Relaxed structures from a DFT study of interstitial O near the interface of amorphous Al2O3 on amorphous InGaZnO4

They can include metastable forms and reference structures, such as a clean host or a free molecule. Learned potentials proposed many of the starting structures, and made any amorphous part.

A periodic cell (Al52Ga20In20O159Zn20, charge +2), relaxed in r2SCAN:
271
Lattice="11 0 0 0 11 0 0 0 25.6374" pbc="T T T"
O 7.617 9.417 0.209
O 0.36 9.986 0.218
In 2.627 3.984 0.425
O 5.774 7.139 0.642
Zn 6.817 0.079 0.737
Zn 3.532 0.623 0.674
O 9.094 5.398 0.667
In 3.678 7.54 1.052
In 9.478 9.153 1.062
O 5.85 3.221 1.158
Ga 5.778 5.275 1.152
O 1.526 7.841 1.157
O 3.891 5.397 1.288
O 8.041 5.928 1.308
In 0.178 6.274 1.338
Zn 0.027 2.987 1.497
O 9.086 3.135 1.537
O 0.277 1.071 1.646
O 3.029 2.274 1.639
O 3.415 9.883 1.554
Zn 1.538 9.764 1.826
O 0.861 4.509 2.284
O 5.816 0.313 2.394
O 8.81 10.633 2.451
Ga 5.875 2.156 2.596
O 9.733 7.574 2.576
O 6.3 5.574 3.015
Ga 10.378 0.371 3.073
O 4.304 7.755 3.078
Zn 8.412 6.097 3.293
Ga 2.866 2.091 3.444
Zn 8.886 3.003 3.468
O 0.439 9.816 3.48
In 4.295 9.926 3.475
O 7.29 2.075 3.749
O 1.07 6.762 3.671
O 4.641 2.689 3.906
Ga 1.331 4.906 4.038
Ga 10.812 8.08 4.008
O 2.904 0.396 4.085
Zn 4.949 4.699 4.081
In 7.396 10.938 4.137
O 9.341 4.653 4.282
Zn 2.882 7.17 4.252
O 1.695 3.046 4.446
In 5.963 7.356 4.378
O 10.128 1.55 4.456
O 6.034 9.414 4.478
O 3.184 5.248 4.629
Zn 1.641 10.28 5.044
O 7.883 6.904 5.075
O 2.952 8.875 5.129
O 8.79 10.095 5.479
Ga 5.62 2.423 5.593
O 6.156 4.204 5.618
Zn 0.115 2.977 5.679
O 10.656 8.153 5.8
O 6.534 0.905 5.908
O 0.809 4.947 5.918
In 8.308 4.928 6.059
O 5.012 6.839 6.185
In 2.742 4.084 6.442
In 9.739 0.622 6.472
O 4.05 2.337 6.626
In 8.672 8.279 6.641
O 0.811 10.797 6.725
Zn 0.262 6.56 6.788
O 9.606 2.728 6.962
In 3.818 8.317 6.964
Zn 2.644 0.951 7.171
O 1.415 2.574 7.226
O 4.098 10.417 7.335
Zn 5.63 5.407 7.41
O 9.387 6.31 7.421
O 1.714 7.705 7.62
In 6.305 10.834 7.654
O 7.01 8.833 7.799
O 7.388 4.462 7.872
Ga 0.773 9.319 7.876
O 8.399 0.444 8.118
O 3.973 4.522 8.078
In 8.042 2.564 8.541
O 6.029 1.882 8.629
Ga 4.362 2.715 8.592
O 10.069 9.049 8.591
In 0.206 3.085 8.858
O 3.273 1.181 9.146
Zn 8.521 5.53 9.078
O 4.145 8.337 9.076
Ga 3.831 10.232 9.248
O 5.883 6.14 9.282
O 1.896 9.779 9.344
O 10.896 1.121 9.497
Zn 2.216 7.63 9.6
O 9.404 3.813 9.672
In 6.275 8.172 9.664
O 5.665 10.397 9.806
O 1.68 3.899 10.049
In 9.311 10.925 9.969
Zn 1.576 0.52 10.128
Ga 9.962 7.91 10.123
O 8.287 7.09 10.233
Ga 4.641 5.28 10.313
O 4.517 3.412 10.406
O 0.456 6.917 10.353
Zn 6.073 1.257 10.551
O 8.024 1.505 10.576
O 3.159 6.401 10.767
Ga 2.867 2.986 11.219
O 9.753 9.38 11.279
In 1.198 5.347 11.605
O 2.145 1.386 11.704
In 9.152 2.81 11.756
O 3.378 9.357 11.801
O 5.89 8.464 11.948
O 5.413 5.904 12.001
Zn 7.509 6.286 11.97
Ga 4.214 7.505 11.956
O 5.186 1.214 12.23
O 10.905 3.707 12.263
O 8.115 4.543 12.391
Zn 4.993 10.316 12.394
O 2.833 4.229 12.555
O 10.11 1.059 12.75
Ga 0.928 1.226 13.057
Ga 9.798 8.937 13.079
O 8.304 7.746 13.198
Ga 2.29 9.109 13.305
Zn 4.362 4.896 13.423
O 0.548 8.264 13.38
O 3.26 7.345 13.491
O 0.61 5.602 13.639
Ga 5.926 2.025 13.664
O 7.786 2.177 13.722
Ga 6.698 8.431 13.762
O 1.519 10.722 13.914
O 5.878 3.833 13.996
O 6.249 10.185 14.046
Al 0.061 3.996 14.071
Al 7.752 4.057 14.056
O 1 2.514 14.315
Al 0.666 6.987 14.629
O 9.492 9.93 14.573
In 9.301 1.06 14.779
O 9.433 3.788 14.835
O 7.472 5.574 15.029
O 3.135 9.229 15.082
O 5.751 7.602 15.215
O 4.141 5.689 15.326
Al 3.664 7.505 15.309
O 5.328 1.448 15.354
O 10.22 7.225 15.583
O 1.99 6.777 15.73
Al 1.956 10.413 15.652
Al 6.185 10.922 15.652
O 3.077 3.394 15.818
Al 5.838 5.688 15.828
Al 8.664 6.475 16.033
Al 9.839 8.961 16.028
Al 1.416 2.508 16.07
O 0.667 4.256 16.072
Al 2.458 5.045 16.06
O 7.827 0.3 16.207
O 2.247 0.98 16.296
O 8.205 8.231 16.347
Al 4.603 2.754 16.395
O 0.47 9.642 16.372
O 10.541 1.864 16.456
Al 9.829 3.565 16.665
O 5.76 4.09 16.767
O 5.548 9.746 16.79
Al 6.533 8.213 16.922
O 8.09 2.789 17.225
O 8.95 5.137 17.185
O 3.984 7.655 17.271
O 6.669 6.378 17.367
Al 7.307 4.308 17.607
O 2.73 10.133 17.681
Al 7.91 1.133 17.765
O 2.522 5.204 17.831
Al 4.204 9.3 17.833
O 4.293 1.9 17.895
Al 2.633 1.022 18.126
O 1.544 2.559 18.051
Al 0.987 9.553 18.085
Al 2.759 6.864 18.307
O 10.321 3.495 18.514
Al 10.898 1.772 18.643
Al 1.185 4.281 18.633
O 1.383 7.911 18.559
O 10.207 9.064 18.586
O 6.502 0.51 18.654
O 6.79 8.494 18.702
O 0.883 0.188 18.83
O 9.333 0.795 18.754
O 0.142 5.701 18.988
Al 7.24 6.783 19.127
O 7.504 4.691 19.328
Al 9.472 5.006 19.28
Al 10.715 7.413 19.294
Al 5.1 1.465 19.423
O 8.969 6.796 19.368
O 4.589 9.325 19.618
Al 9.498 10.284 19.655
Al 6.416 9.945 19.784
O 3.372 0.827 19.868
O 3.519 6.721 19.903
O 1.967 4.199 20.296
O 5.991 6.369 20.323
O 5.952 2.785 20.383
O 0.467 1.905 20.458
O 8.019 10.148 20.526
Al 0.992 0.183 20.717
Al 6.157 4.608 20.725
Al 4.882 7.739 20.707
O 2.075 9.727 20.836
O 5.597 0.313 20.899
O 9.757 4.675 21.05
Al 3.011 5.448 21.001
O 0.134 7.448 21.025
Al 3.769 10.405 20.954
O 10.465 10.348 21.084
Al 1.379 2.982 21.45
O 6.239 8.732 21.451
O 4.427 4.556 21.615
Al 6.525 1.66 21.698
Al 0.148 5.739 21.846
Al 1.711 8.152 21.769
O 3.675 8.264 21.978
O 1.928 6.3 22.09
Al 7.657 9.491 22.12
O 8.218 2.128 22.167
O 7.198 4.738 22.233
Al 8.773 3.873 22.276
O 2.776 2.381 22.411
O 1.037 0.423 22.539
O 0.655 4.035 22.614
O 3.898 10.876 22.78
Al 4.178 3.326 22.866
Al 10.664 10.178 22.855
O 9.126 8.985 22.98
O 5.625 2.306 23.095
O 7.102 10.983 23.102
Al 2.509 0.841 23.289
O 10.227 5.995 23.329
O 0.823 8.825 23.286
Al 6.649 5.68 23.645
O 5.128 6.437 23.569
Al 4.212 7.886 23.6
Al 8.423 1.181 23.707
Al 9.429 7.428 23.837
Al 5.378 10.78 23.754
O 9.3 3.664 24.001
O 9.959 0.41 24.122
Al 0.044 4.203 24.233
O 7.701 7.05 24.172
O 5.442 9.073 24.241
O 4.076 3.437 24.63
O 2.904 8.039 24.743
O 2.148 0.678 24.961
Al 5.713 2.631 25.001
O 6.697 4.467 24.98
Al 1.132 8.444 25.029
O 7.537 1.847 25.116
O 5.221 0.781 25.236
O 0.446 2.685 25.217
Al 6.648 8.126 25.154
O 1.044 5.205 25.326
Al 0.405 0.839 25.409
O 10.336 7.72 25.35
Ga 8.293 3.563 25.581

A periodic cell (Al52Ga20In20O159Zn20, charge +2), relaxed in r2SCAN:
271
Lattice="11 0 0 0 11 0 0 0 25.6374" pbc="T T T"
O 7.617 9.417 0.209
O 0.36 9.987 0.218
In 2.627 3.984 0.425
O 5.774 7.139 0.642
Zn 6.816 0.078 0.737
Zn 3.532 0.623 0.674
O 9.094 5.399 0.666
In 3.678 7.54 1.053
In 9.478 9.153 1.062
O 5.85 3.221 1.158
Ga 5.778 5.275 1.152
O 1.526 7.841 1.157
O 3.891 5.397 1.288
O 8.041 5.928 1.308
In 0.178 6.274 1.339
Zn 0.027 2.987 1.497
O 9.086 3.136 1.537
O 0.277 1.071 1.646
O 3.029 2.274 1.639
O 3.415 9.883 1.554
Zn 1.538 9.764 1.826
O 0.861 4.509 2.284
O 5.816 0.313 2.394
O 8.81 10.633 2.451
Ga 5.875 2.156 2.596
O 9.733 7.574 2.576
O 6.3 5.574 3.015
Ga 10.378 0.371 3.073
O 4.304 7.755 3.078
Zn 8.412 6.097 3.293
Ga 2.866 2.091 3.444
Zn 8.886 3.003 3.468
O 0.439 9.816 3.48
In 4.295 9.926 3.475
O 7.29 2.075 3.749
O 1.071 6.762 3.671
O 4.641 2.689 3.906
Ga 1.331 4.906 4.038
Ga 10.812 8.08 4.008
O 2.904 0.396 4.085
Zn 4.949 4.699 4.081
In 7.396 10.938 4.137
O 9.341 4.653 4.282
Zn 2.882 7.17 4.252
O 1.695 3.046 4.446
In 5.963 7.356 4.378
O 10.128 1.55 4.456
O 6.034 9.414 4.478
O 3.184 5.248 4.629
Zn 1.641 10.28 5.044
O 7.883 6.904 5.075
O 2.952 8.875 5.129
O 8.79 10.095 5.479
Ga 5.62 2.423 5.593
O 6.156 4.204 5.618
Zn 0.115 2.977 5.679
O 10.656 8.153 5.8
O 6.534 0.905 5.908
O 0.809 4.947 5.918
In 8.308 4.928 6.059
O 5.012 6.839 6.185
In 2.742 4.084 6.442
In 9.739 0.622 6.472
O 4.049 2.337 6.627
In 8.672 8.279 6.641
O 0.811 10.798 6.725
Zn 0.262 6.56 6.788
O 9.606 2.728 6.962
In 3.818 8.317 6.964
Zn 2.644 0.951 7.172
O 1.415 2.574 7.226
O 4.098 10.418 7.335
Zn 5.63 5.407 7.41
O 9.387 6.31 7.421
O 1.714 7.705 7.62
In 6.305 10.834 7.654
O 7.01 8.833 7.8
O 7.388 4.462 7.872
Ga 0.773 9.32 7.876
O 8.399 0.444 8.118
O 3.973 4.522 8.078
In 8.042 2.564 8.541
O 6.029 1.882 8.63
Ga 4.362 2.715 8.592
O 10.069 9.049 8.591
In 0.206 3.085 8.859
O 3.273 1.181 9.146
Zn 8.521 5.53 9.078
O 4.145 8.337 9.076
Ga 3.831 10.232 9.248
O 5.883 6.14 9.282
O 1.896 9.779 9.344
O 10.896 1.121 9.498
Zn 2.216 7.63 9.601
O 9.403 3.813 9.672
In 6.275 8.172 9.664
O 5.665 10.397 9.806
O 1.68 3.899 10.049
In 9.311 10.925 9.969
Zn 1.576 0.52 10.128
Ga 9.962 7.91 10.123
O 8.287 7.09 10.233
Ga 4.641 5.28 10.313
O 4.517 3.412 10.406
O 0.456 6.917 10.353
Zn 6.073 1.257 10.551
O 8.024 1.505 10.576
O 3.159 6.402 10.767
Ga 2.867 2.986 11.219
O 9.753 9.381 11.279
In 1.198 5.347 11.606
O 2.145 1.386 11.704
In 9.152 2.81 11.756
O 3.378 9.357 11.801
O 5.89 8.464 11.948
O 5.413 5.904 12.002
Zn 7.509 6.286 11.97
Ga 4.214 7.505 11.957
O 5.186 1.214 12.23
O 10.905 3.707 12.263
O 8.115 4.543 12.391
Zn 4.993 10.316 12.394
O 2.833 4.23 12.555
O 10.11 1.059 12.75
Ga 0.928 1.226 13.057
Ga 9.798 8.937 13.079
O 8.304 7.746 13.198
Ga 2.29 9.109 13.305
Zn 4.362 4.896 13.423
O 0.548 8.264 13.381
O 3.26 7.345 13.492
O 0.61 5.602 13.64
Ga 5.926 2.025 13.664
O 7.786 2.177 13.722
Ga 6.697 8.432 13.762
O 1.519 10.722 13.914
O 5.878 3.833 13.996
O 6.249 10.185 14.046
Al 0.061 3.996 14.071
Al 7.752 4.057 14.056
O 1 2.514 14.315
Al 0.665 6.987 14.63
O 9.492 9.93 14.573
In 9.301 1.06 14.78
O 9.433 3.788 14.835
O 7.472 5.574 15.03
O 3.135 9.229 15.083
O 5.751 7.602 15.215
O 4.141 5.689 15.326
Al 3.664 7.505 15.309
O 5.328 1.448 15.355
O 10.22 7.225 15.584
O 1.99 6.777 15.73
Al 1.956 10.413 15.652
Al 6.185 10.922 15.652
O 3.077 3.394 15.818
Al 5.838 5.688 15.828
Al 8.664 6.475 16.033
Al 9.839 8.961 16.028
Al 1.416 2.508 16.07
O 0.667 4.256 16.072
Al 2.459 5.045 16.06
O 7.827 0.3 16.208
O 2.247 0.98 16.296
O 8.205 8.231 16.347
Al 4.603 2.754 16.395
O 0.47 9.642 16.372
O 10.541 1.864 16.456
Al 9.829 3.565 16.666
O 5.76 4.09 16.767
O 5.548 9.746 16.79
Al 6.533 8.213 16.922
O 8.09 2.789 17.225
O 8.95 5.137 17.185
O 3.984 7.655 17.271
O 6.669 6.378 17.368
Al 7.307 4.308 17.607
O 2.73 10.133 17.681
Al 7.91 1.133 17.765
O 2.522 5.204 17.831
Al 4.204 9.301 17.834
O 4.293 1.9 17.895
Al 2.633 1.022 18.127
O 1.544 2.559 18.051
Al 0.987 9.553 18.085
Al 2.759 6.864 18.308
O 10.321 3.495 18.514
Al 10.898 1.772 18.643
Al 1.185 4.281 18.633
O 1.383 7.911 18.559
O 10.207 9.064 18.586
O 6.502 0.51 18.655
O 6.79 8.494 18.703
O 0.882 0.188 18.83
O 9.332 0.795 18.754
O 0.142 5.701 18.988
Al 7.24 6.783 19.127
O 7.504 4.691 19.328
Al 9.472 5.006 19.28
Al 10.715 7.413 19.294
Al 5.1 1.465 19.424
O 8.969 6.796 19.368
O 4.589 9.325 19.618
Al 9.498 10.284 19.655
Al 6.416 9.945 19.784
O 3.372 0.827 19.868
O 3.519 6.722 19.903
O 1.967 4.199 20.296
O 5.991 6.369 20.323
O 5.952 2.785 20.384
O 0.467 1.905 20.459
O 8.019 10.148 20.527
Al 0.992 0.183 20.718
Al 6.157 4.608 20.725
Al 4.882 7.739 20.707
O 2.075 9.727 20.836
O 5.596 0.313 20.899
O 9.757 4.675 21.05
Al 3.011 5.448 21.001
O 0.134 7.448 21.025
Al 3.769 10.405 20.954
O 10.465 10.348 21.084
Al 1.379 2.982 21.45
O 6.239 8.732 21.451
O 4.427 4.556 21.615
Al 6.525 1.66 21.698
Al 0.148 5.739 21.846
Al 1.711 8.152 21.769
O 3.675 8.264 21.978
O 1.928 6.3 22.091
Al 7.657 9.491 22.12
O 8.218 2.128 22.168
O 7.198 4.738 22.233
Al 8.773 3.873 22.276
O 2.776 2.381 22.411
O 1.037 0.423 22.54
O 0.655 4.035 22.614
O 3.898 10.876 22.78
Al 4.178 3.326 22.866
Al 10.664 10.178 22.855
O 9.126 8.985 22.98
O 5.625 2.306 23.095
O 7.102 10.983 23.102
Al 2.509 0.841 23.289
O 10.228 5.995 23.33
O 0.823 8.825 23.286
Al 6.649 5.68 23.646
O 5.128 6.438 23.569
Al 4.212 7.886 23.6
Al 8.423 1.181 23.707
Al 9.429 7.428 23.837
Al 5.378 10.78 23.754
O 9.3 3.665 24.001
O 9.959 0.41 24.122
Al 0.043 4.203 24.233
O 7.701 7.05 24.173
O 5.442 9.073 24.241
O 4.076 3.437 24.63
O 2.904 8.039 24.743
O 2.148 0.678 24.961
Al 5.713 2.631 25.001
O 6.697 4.467 24.98
Al 1.132 8.444 25.029
O 7.537 1.847 25.116
O 5.221 0.781 25.236
O 0.446 2.685 25.217
Al 6.648 8.126 25.154
O 1.044 5.205 25.326
Al 0.405 0.839 25.409
O 10.336 7.72 25.35
Ga 8.293 3.563 25.581

A periodic cell (Al52Ga20In20O159Zn20), relaxed in r2SCAN:
271
Lattice="11 0 0 0 11 0 0 0 25.6374" pbc="T T T"
Ga 8.274 3.656 0.174
O 7.615 9.482 0.204
O 0.328 9.948 0.235
In 2.65 4.005 0.456
O 9.122 5.388 0.492
Zn 6.921 0.229 0.665
Zn 3.569 0.607 0.656
O 5.765 7.206 0.672
In 9.455 9.117 1.037
In 3.648 7.519 1.057
O 1.468 7.773 1.132
O 5.907 3.26 1.172
Ga 5.859 5.347 1.188
In 0.061 6.209 1.199
O 3.935 5.403 1.279
O 8.005 5.472 1.483
O 3.078 2.262 1.629
O 9.123 2.827 1.584
Zn 0.039 2.929 1.58
O 3.389 9.876 1.552
O 0.402 1.004 1.718
Zn 1.522 9.702 1.835
O 0.895 4.518 2.22
O 5.855 0.323 2.352
O 9.705 7.532 2.523
O 8.829 10.603 2.465
Ga 5.845 2.161 2.584
Ga 10.39 0.34 3.085
O 6.232 5.619 3.075
O 4.256 7.766 3.083
Zn 8.44 6.013 3.295
Ga 2.844 2.059 3.426
Zn 8.848 2.964 3.471
O 0.43 9.762 3.489
In 4.294 9.922 3.455
O 1.058 6.74 3.701
O 7.205 2.106 3.828
O 4.607 2.674 3.902
Ga 1.317 4.894 4.008
Ga 10.777 8.03 3.976
O 2.899 0.376 4.105
Zn 4.923 4.68 4.091
In 7.396 10.939 4.124
Zn 2.864 7.158 4.27
O 1.641 3.025 4.382
O 9.368 4.57 4.351
In 5.961 7.35 4.354
O 6.035 9.408 4.445
O 10.105 1.495 4.484
O 3.159 5.225 4.628
Zn 1.626 10.235 5.043
O 7.894 6.886 5.061
O 2.953 8.859 5.154
Ga 5.667 2.401 5.548
O 8.764 10.074 5.494
Zn 0.073 2.98 5.647
O 6.149 4.192 5.631
O 10.634 8.12 5.774
O 6.542 0.868 5.928
O 0.81 4.915 5.919
In 8.264 4.934 6.062
O 5.022 6.832 6.176
In 2.74 4.045 6.418
In 9.747 0.577 6.492
O 4.082 2.317 6.606
In 8.665 8.253 6.63
O 0.807 10.757 6.73
Zn 0.256 6.538 6.761
O 9.646 2.669 7.014
In 3.827 8.298 6.97
Zn 2.682 0.929 7.139
O 1.428 2.523 7.181
O 4.108 10.401 7.34
Zn 5.613 5.387 7.408
O 9.383 6.3 7.426
O 1.709 7.682 7.625
In 6.317 10.817 7.672
O 7.011 8.811 7.808
O 7.393 4.441 7.888
Ga 0.78 9.298 7.894
O 8.403 0.417 8.147
O 3.956 4.502 8.056
In 8.053 2.55 8.547
O 6.037 1.869 8.639
Ga 4.373 2.708 8.569
O 10.078 9.034 8.605
In 0.217 3.053 8.816
O 3.285 1.172 9.137
Zn 8.533 5.513 9.081
O 4.153 8.328 9.078
Ga 3.838 10.22 9.249
O 5.879 6.124 9.281
O 1.907 9.763 9.353
O 10.906 1.104 9.508
Zn 2.218 7.601 9.599
O 9.428 3.802 9.669
In 6.275 8.149 9.667
O 5.668 10.39 9.823
O 1.685 3.881 10.012
In 9.317 10.926 10.001
Zn 1.595 0.515 10.12
Ga 9.964 7.897 10.13
O 8.29 7.076 10.24
Ga 4.66 5.274 10.344
O 4.527 3.405 10.393
O 0.456 6.905 10.37
Zn 6.074 1.268 10.556
O 8.03 1.511 10.591
O 3.17 6.396 10.772
Ga 2.869 2.985 11.2
O 9.752 9.367 11.293
In 1.196 5.312 11.597
O 2.164 1.377 11.699
In 9.181 2.835 11.74
O 3.383 9.357 11.805
O 5.42 5.917 12.016
Zn 7.51 6.275 11.977
Ga 4.216 7.499 11.965
O 5.892 8.472 11.956
O 5.196 1.215 12.239
O 10.955 3.66 12.258
O 8.113 4.532 12.386
Zn 5.003 10.316 12.381
O 2.833 4.218 12.537
O 10.11 1.042 12.742
Ga 0.929 1.247 13.039
Ga 9.801 8.937 13.096
O 8.307 7.747 13.208
Ga 2.293 9.116 13.308
Zn 4.35 4.878 13.429
O 0.551 8.27 13.394
O 3.256 7.356 13.498
O 0.593 5.604 13.634
Ga 5.93 2.027 13.678
O 7.786 2.172 13.74
Ga 6.697 8.434 13.761
O 1.531 10.738 13.906
O 5.876 3.83 14.014
Al 0.07 3.984 14.049
Al 7.753 4.053 14.046
O 6.26 10.189 14.05
O 0.994 2.499 14.332
Al 0.663 6.981 14.632
O 9.502 9.931 14.591
In 9.315 1.064 14.775
O 9.443 3.786 14.828
O 7.479 5.576 15.021
O 3.139 9.238 15.089
O 5.75 7.604 15.211
O 4.14 5.697 15.33
Al 3.661 7.51 15.313
O 5.328 1.444 15.368
O 10.223 7.233 15.596
Al 1.966 10.432 15.644
O 1.989 6.779 15.731
Al 6.195 10.924 15.658
O 3.087 3.401 15.818
Al 5.842 5.686 15.815
Al 8.661 6.485 16.031
Al 1.424 2.516 16.074
O 0.679 4.262 16.075
Al 2.465 5.051 16.069
Al 9.849 8.97 16.056
O 7.837 0.303 16.208
O 2.264 0.993 16.301
O 8.204 8.239 16.346
Al 4.609 2.758 16.402
O 0.487 9.657 16.366
O 10.547 1.865 16.465
Al 9.836 3.569 16.654
O 5.76 4.098 16.767
O 5.548 9.745 16.784
Al 6.532 8.214 16.921
O 8.089 2.796 17.221
O 8.944 5.138 17.174
O 3.98 7.659 17.279
O 6.669 6.386 17.354
Al 7.302 4.312 17.607
O 2.745 10.154 17.688
Al 7.912 1.142 17.763
O 2.543 5.21 17.84
Al 4.209 9.305 17.838
O 4.305 1.925 17.913
Al 2.647 1.044 18.136
O 1.555 2.577 18.051
Al 1.003 9.574 18.079
Al 2.757 6.872 18.326
O 10.329 3.506 18.49
O 6.5 0.521 18.635
Al 10.899 1.785 18.629
Al 1.176 4.304 18.623
O 1.394 7.939 18.558
O 10.206 9.083 18.554
O 9.337 0.804 18.745
O 6.777 8.498 18.699
O 0.886 0.204 18.819
O 0.135 5.739 18.878
Al 7.231 6.784 19.13
Al 9.48 5.035 19.218
O 7.497 4.723 19.317
O 8.964 6.821 19.334
Al 10.717 7.427 19.276
Al 5.123 1.494 19.451
O 4.58 9.333 19.618
Al 9.497 10.294 19.647
Al 6.407 9.957 19.783
O 3.359 0.864 19.876
O 3.486 6.74 19.936
O 1.913 4.245 20.319
O 5.97 6.379 20.317
O 0.464 1.918 20.439
O 5.988 2.792 20.416
O 8.015 10.169 20.507
Al 0.993 0.199 20.708
Al 6.172 4.614 20.749
Al 4.876 7.755 20.727
O 2.077 9.748 20.828
O 5.589 0.334 20.87
Al 3.773 10.441 20.946
O 9.809 4.69 20.952
Al 2.981 5.472 21.045
O 0.133 7.46 21.003
O 10.464 10.365 21.074
O 6.236 8.762 21.446
Al 1.339 3 21.452
O 4.41 4.569 21.616
Al 6.602 1.64 21.766
Al 0.104 5.767 21.832
Al 1.693 8.167 21.76
O 3.654 8.277 21.985
O 1.88 6.296 22.148
Al 7.628 9.589 22.133
O 8.266 2.287 22.161
O 7.22 4.844 22.242
Al 8.863 4.108 22.335
O 2.737 2.426 22.441
O 1.028 0.459 22.52
O 0.551 4.008 22.63
O 3.898 10.92 22.759
Al 4.172 3.344 22.874
Al 10.638 10.219 22.858
O 7.047 0.097 23.007
O 9.095 9.039 22.983
O 5.631 2.361 23.091
O 9.883 5.919 23.142
Al 2.499 0.853 23.286
O 0.815 8.862 23.266
O 5.077 6.464 23.569
Al 4.196 7.932 23.611
Al 6.61 5.731 23.668
Al 5.389 10.851 23.736
Al 8.688 1.63 23.784
Al 9.328 7.432 23.791
O 9.339 3.458 24.073
O 10.013 0.49 24.151
O 7.618 7.13 24.187
O 5.418 9.137 24.238
Al 0.096 3.975 24.299
O 4.07 3.457 24.637
O 2.884 8.064 24.751
O 6.696 4.479 24.949
O 2.168 0.577 24.951
Al 5.746 2.7 24.988
Al 1.106 8.436 25.006
O 7.544 1.909 25.149
O 5.228 0.839 25.222
O 1.025 5.151 25.236
O 10.333 7.708 25.24
Al 6.609 8.21 25.183
O 0.561 2.593 25.301
Al 0.455 0.772 25.47
